Calculated properties

compound	symmetry	case	functional	electron affinity [eV]
(130)-oriented ScAgBaSe₂S surface	Cmcm, orthorhombic	Ag-terminated, with BaS beneath, from the bulk band edges	DFT-HSE06	2.75
(110)-oriented BiTeO₃I surface	P2₁/c, monoclinic	O-terminated, with O (out of TeO₂), Te, TeO (out of TeO₂) and O beneath, from the bulk band edges	r2SCAN+rVV10	3.29
(010)-oriented AlInCu₂Se₃S surface	P1, triclinic	Se-terminated, with In beneath, from the bulk band edges	DFT-r2SCAN	4.42
(20-1)-oriented In₅Bi₃S₁₂ surface	C2/m, monoclinic	terminated by a half layer of In, with 2 S beneath, from the bulk band edges	DFT-HSE06	5.04
(210)-oriented antiperovskite Mg₃SbN surface	-	terminated by a half layer of MgSb, with Mg₂N beneath, from the bulk band edges	DFT-HSE06	3.22
(110)-oriented Hg₂MgTe₃ surface	Cmc2₁, orthorhombic	MgHgTe₂-terminated, with Hg₂Te₂ beneath, from the bulk band edges	DFT-HSE06	4.39
(101)-oriented PtY₂BaO₅ surface	P4/mbm, tetragonal	Y-terminated, with O beneath, from the bulk band edges	DFT-HSE06	0.87
(001)-oriented chalcopyrite InAgTe₂ surface	-	terminated by a half layer of Te, with AgIn beneath, from the bulk band edges	DFT-HSE06	3.85
NaAlTe2	I4/mcm	(100) surface, ending in Te over NaAl, from the bulk band edges	r2SCAN+rVV10	4.06
In6WO12	R-3	(11-20) surface, ending in In over O, O, In and O, from the bulk band edges	DFT-r2SCAN	3.43
(210)-oriented rocksalt CrN surface	Fm-3m, cubic	CrN-terminated, with CrN beneath, from the bulk band edges	DFT-HSE06	3.28
(001)-oriented alpha-MoMnO₄ surface	-	terminated by 2 O, with Mn beneath, from the bulk band edges	r2SCAN+U	3.75
(001)-oriented ZnBa₂B₆O₁₂ surface	P-1, triclinic	Zn-terminated, with O beneath, from the bulk band edges	DFT-r2SCAN	1.17
CsB3O5	P212121	(001) surface, ending in half a plane of O over B, half a plane of O, O, Cs, B, B, O, O, O, O, B, B, Cs, O, 2 O, B, B, 2 O and O, from the bulk band edges	DFT-HSE06	1.41
(150)-oriented MoV₂O₈ surface	Cmm2, orthorhombic	terminated by a half layer of O, with O beneath, from the bulk band edges	r2SCAN+rVV10	7.44
(001)-oriented Sc₄SeS₅ surface	C2/m, monoclinic	terminated by a half layer of S, with S and Sc beneath, from the bulk band edges	DFT-HSE06	5.91
(001)-oriented AlZn₂AgS₄ surface	I-42m, tetragonal	terminated by a half layer of Zn, with 2 S beneath, from the bulk band edges	DFT-HSE06	3.27
(001)-oriented ZnLa₂O₄ surface	C2/m, monoclinic	O-terminated, with La beneath, from the bulk band edges	DFT-HSE06	1.76
SrRh2F11	I4/mcm	(101) surface, ending in F over F and F, from the bulk band edges	DFT-HSE06	8.23
BaAu2(SO4)4	C2/m	(100) surface, ending in 2 O over S2O2, from the bulk band edges	DFT-HSE06	6.30
(061)-oriented CdC₁₀N₂H₈I₂ surface	Cmmm, orthorhombic	terminated by 2 H (out of CdC₂N₂H₄), with 2 H, a half layer of C₈I₂, CdC₂N₂H₂ (out of CdC₂N₂H₄) and 2 H beneath, from the bulk band edges	DFT-HSE06	3.11
(010)-oriented NpI₃ surface	Cmcm, orthorhombic	I-terminated, with 2 I beneath, from the bulk band edges	r2SCAN+rVV10	4.11
(01-12)-oriented CoCuO₃ surface	R-3, rhombohedral	terminated by 2 O, with CuCo beneath, from the bulk band edges	r2SCAN+U	5.36
(20-1)-oriented Cu₂B₂SeS₃ surface	C2, monoclinic	S-terminated, with B beneath, from the bulk band edges	DFT-HSE06	3.52
Zr2Ni2InSb	I-42d	(001) surface, ending in Zr2InSb over 2 Ni, from the bulk band edges	DFT-HSE06	3.90
(100)-oriented Mo₂K₂O₇ surface	P-1, triclinic	O-terminated, with O beneath, from the bulk band edges	DFT-r2SCAN	3.46
(110)-oriented CuRbCl₃ surface	C2/c, monoclinic	RbCl-terminated, with Rb beneath, from the bulk band edges	DFT-HSE06	3.96
(010)-oriented C₁₂H₁₀MgO₅S surface	C2/c, monoclinic	terminated by 2 H, with C₂H₂ beneath, from the bulk band edges	r2SCAN+rVV10	1.40
(210)-oriented Cd₃MgO₄ surface	P-43m, cubic	terminated by Cd (out of MgCd), with O, a half layer of Cd and O beneath, from the bulk band edges	DFT-r2SCAN	4.62
(100)-oriented CoZnSr₃O₆ surface	C2/c, monoclinic	O-terminated, with SrZn beneath, from the bulk band edges	r2SCAN+U	3.61
(110)-oriented ZnCdHg₂S₄ surface	I-42m, tetragonal	CdZnS₂-terminated, with S beneath, from the bulk band edges	DFT-r2SCAN	5.14
Al2Ge2O7	C2/c	(001) surface, ending in Al over 2 O, from the bulk band edges	DFT-HSE06	2.37